DFT results

Compound, Space group, System, Functional, N↑ − N↓ in the atom's Voronoi cell [electrons]
monoclinic hafnium(IV) oxide, P2_1/c, "point defect Se_O, charge -1, spin 1/2, on the O site with 3 Hf at a mean 2.08 Å, about C1 symmetry, nucleus: Se with 4 Hf at 2.45 to 2.96 Å and 3 O at 2.66 to 2.78 Å, part of the defect, 2.47 Å from the atom with the most spin", DD-PBE0 on HSE06 geometries, 0.011
3C-carborundum, -, "B_C–N_C pair, 3C polytype, charge +1, spin 1/2, about Cs symmetry, nucleus: Si with 4 C at 1.88 to 1.90 Å, 4.76 Å from the atom with the most spin, mean of 2 alike", DD-PBE0 on HSE06 geometries, 0.012